DFT results

r2SCAN on HSE06 geometries predicts that the complex formed by N incorporated on the O sublattice and S incorporated on the O sublattice in beta-gallium(III) oxide (charge 0, spin 1/2, on the O site with 3 Ga at a mean 1.91 Å and the O site with 3 Ga at a mean 1.87 Å, about C1 symmetry, nucleus: S with 3 Ga at 2.19 to 2.28 Å, part of the defect, 3.21 Å from the atom with the most spin) (remark: this charge is never the stable one; the isotropic part lacks core polarization) has an isotropic ³³S hyperfine constant of 0.83 MHz and a ³³S anisotropic hf interaction constant b (A_parallel = a_iso + 2b) of 3.40 MHz.